Calculated properties

r2SCAN+rVV10 gives Y3O (R-3c) a formation enthalpy of -1.55 eV/atom.

r2SCAN+rVV10 predicts that o-zirconium(IV) nitride (spin-restricted) has a formation enthalpy of -1.82 eV/atom.

DFT (r2SCAN) gives hexagonal Sr3RhN3 (P63/m) a formation enthalpy of -0.61 eV/atom.

DFT (r2SCAN) gives ZrNbRh6 (P63/mmc) a formation enthalpy of -0.65 eV/atom.

DFT (r2SCAN) predicts that orthorhombic Sr2ZnS3 (Pnma) has a formation enthalpy of -1.94 eV/atom.

r2SCAN+U gives monoclinic Li4V7O12 (P21) a formation enthalpy of -2.43 eV/atom.

DFT (r2SCAN) gives alpha-Sr2CrO4 a formation enthalpy of -2.82 eV/atom.

DFT (r2SCAN) gives orthorhombic YAs5O14 (Pnma) a formation enthalpy of -1.57 eV/atom.